formula; symmetry; system; theory; remark; result; lab value
Pb3Sn2SeTe4; #166; +1.6% biaxial strain in the (11-20) plane; PET-OMat-S (machine-learned potential); without LO-TO splitting; highest-frequency Γ mode without LO–TO splitting 135 cm-1; -
Hf3ZrSn2; #115; -0.5% biaxial strain in the (001) plane; r2SCAN; without LO-TO splitting; highest-frequency Γ mode without LO–TO splitting 235 cm-1; -
MgHfZnGa; #47; -; PET-OMat-S (machine-learned potential); -; bulk modulus K 87 GPa; -
MgZn3S2Se2; #160; -; LDA; -; average volume per atom 21.1 Å³/atom; -
cinnabar (HgS); -; -3% biaxial strain in the (10-10) plane; r²SCAN+D3(BJ); -; "cell parameter along the c axis 9.270 angstrom; crystallographic density Dx 8.264 g/cm3; average nearest-neighbor distance 2.389 angstrom; minimum distance from Hg to its nearest neighbors 2.385 angstrom; longest center-to-vertex distance in the Hg coordination polyhedron 2.395 angstrom; strain perpendicular to the (10-10) plane 2.896 %"; "unstrained HgS (cinnabar, P3121): a = 4.15, c = 9.5 Å; unstrained HgS (trigonal, red, P3121): density 8.1 g/cm³ (293 K)"
PbSnTe2; #160; -; LDA; -; average volume per atom 32.4 Å³/atom; -
CaAgRhH6; #216; +1.5% uniaxial strain along [001]; r2SCAN; -; average volume per atom 9.6 Å³/atom; -
Y2Ni2Al; #71; -; r2SCAN; -; lowest optical phonon frequency at Γ (imaginary shown as negative) 122.3 cm-1; -
Sc2CdGa; Fm-3m; -; LDA; without LO-TO splitting; highest-frequency Γ mode without LO–TO splitting 224 cm-1; -
InAl3P2Sb2; #160; -; r²SCAN+D4+SOC; -; conduction-band effective mass 0.15 m_e; -
Ge2SiC; #115; at 6 GPa; HSE06; -; D(E) averaged from about 0.2 eV below to about 0.2 eV above EF 0.014 states/eV per atom; -
In2Al3P5; #119; -; LDA; -; theoretical min. direct gap 1.471 eV; -
YIn4N5; #119; -; LDA; -; theoretical energy gap 0.18 eV; -
CsRbO2; #44; -; HSE06; -; theoretical min. direct gap 3.187 eV; -
Pb3MgSe4; #166; -; PET-MAD-S 1.6 (machine-learned potential); -; "lowest optical phonon frequency at Γ (imaginary shown as negative) 35.93 cm-1; κl,avg (300 K) 0.900 W/(m K); κL (⊥ c, 300 K) 0.852 W/(m K); lattice thermal conductivity in the c direction at 300 K 0.997 W/(m K); isotopically pure lattice thermal conductivity κ_pure at 300 K, averaged over x, y and z 0.902 W/(m K)"; -
LiK2BiBr6; R3; -; PBEsol; -; total (electronic + ionic) dielectric constant 15.0; -
CdHg3Se3Te; #8; -; PET-OMAD-S (machine-learned potential); -; E_f -0.25 eV per atom; -
Sr4BaS5; #139; on the lattice of Sr4PbS5; HSE06; -; theoretical min. direct gap 3.238 eV; -
ScZrV2Bi2; #107; -; PET-OMAD-S (machine-learned potential); without LO-TO splitting; highest-frequency Γ mode without LO–TO splitting 273 cm-1; -
Rb2SrCd2S4; #12; -1% biaxial strain in the (001) plane; r²SCAN+D3(BJ); -; theoretical min. direct gap 2.254 eV; -
Nb6Mo5W; #44; -; r2SCAN; -; mean interatomic distance between molybdenum and its 8 nearest neighbouring atoms 2.786 angstrom; -
ScInN2; #166; at 8 GPa; HSE06; -; theoretical energy gap 3.15 eV; -
Nb2MoAl9; #69; -; MS2; doubtful: it includes the strain energy of another functional's geometry; E_f -0.38 eV per atom; -
Be2Cd2STe3; #25; on the lattice of Be2Hg2STe3; HSE06; -; theoretical min. direct gap 1.911 eV; -
CsRb2I3; #164; -; PET-MAD-S 1.6 (machine-learned potential); -; average volume per atom 53.1 Å³/atom; -
antiperovskite Mg3NAs; -; -; HSE06; -; "lattice parameter a 4.198 angstrom; crystallographic density Dx 3.632 g/cm3; average nearest-neighbor distance 2.273 angstrom; minimum distance from As to its nearest neighbors 2.969 angstrom; longest center-to-vertex distance in the As coordination polyhedron 2.969 angstrom"; -
Nb3Mo; #71; -; HSE06; -; average volume per atom 17.1 Å³/atom; -
CsNa2BiBr6; R3; +2.4% biaxial strain in the (0001) plane; r²SCAN+D4; -; "strain energy Es 3.081 meV per atom; mean in-plane stress σ∥ (positive = tensile) 0.567 GPa"; -
Ti4MoWC4; #6; -1.5% biaxial strain in the (001) plane; HSE06; -; theoretical energy gap 0.00 eV; -
Fe3Pb; #194; -; HSE06; -; total magnetic moment per atom 2.21 μB per atom; -
Pt3TeSe5; #156; -; rVV10; -; theoretical energy gap 0.00 eV; -
NbW3VC5; #156; -; PET-OMat-S (machine-learned potential); -; "elastic modulus C44 156.9 GPa; Voigt-Reuss-Hill Poisson ratio ν_VRH 0.253; aggregate compressional wave velocity VP 7.088 km/s; transverse elastic wave velocity in the polycrystal 4.077 km/s; Debye temperature ΘD from the average sound velocity 614.8 K"; -